CaLaAgGa (space group F$\bar{4}$3m) by HSEsol => volume per atom 25.6 Å^3/atom
B$_2$PAs (space group I$\bar{4}$2d), -1.5% uniaxial deformation along [110] by r²SCAN => strain energy E$_s$ 3.274 meV/atom, uniaxial stress σ (positive in tension) -5.610 GPa